Simulation summary

[r2SCAN] AgBiOS (No. 54): absolute value of eQV_zz/h at the sulfur nucleus = 9.73 MHz, highest-frequency S NQR line = 5.39 MHz
[r2SCAN] Fr₂NaAl₃F₁₂ (No. 166): average QTAIM atomic volume of Fr = 38.6 Å^3, average QTAIM atomic volume of Na = 7.9 Å^3, average QTAIM atomic volume of Al = 3.0 Å^3, average QTAIM atomic volume of F = 14.2 Å^3
[r²SCAN+rVV10] AlSb₂Te₂BrCl₄ (No. 15): C11 = 42.7 GPa, C12 = 10.1 GPa, C13 = 11.5 GPa, C22 = 48.1 GPa, C23 = 22.4 GPa, C33 = 32.5 GPa
[r2SCAN] Cu₃Zn₁₃ (No. 38): σ_abs/V for a small spherical nanoparticle in water at λ = 400–700 nm = 7.3 μm²/μm³, σ_abs/V for a small spherical nanoparticle in water at λ = 700–1350 nm = 4.9 μm²/μm³
[r²SCAN+rVV10] Pb₂SnAs₂S₆ (No. 147): average QTAIM atomic volume of Pb = 24.7 Å^3, average QTAIM atomic volume of Sn = 22.3 Å^3, average QTAIM atomic volume of As = 20.4 Å^3, average QTAIM atomic volume of S = 28.1 Å^3
[r²SCAN+U] NaTiSi2O6 (P-1): absolute value of eQV_zz/h at the titanium nucleus = 40.6 MHz, highest-frequency Ti NQR line = 8.64 MHz
[r2SCAN] Ba₂PdPt₃Sb₄ (No. 115): density = 9.91 g/cc
[r²SCAN+rVV10] Ba2Ca3Sb4 (P21/c): barium 5p occupation number per atom = 6.0, VBM-referenced center of mass of the occupied Ba 5p partial DOS = -13.72 eV, antimony 5s occupation number per atom = 1.8, VBM-referenced center of mass of the occupied Sb 5s partial DOS = -8.52 eV, antimony 5p occupation number per atom = 4.7, VBM-referenced center of mass of the occupied Sb 5p partial DOS = -1.70 eV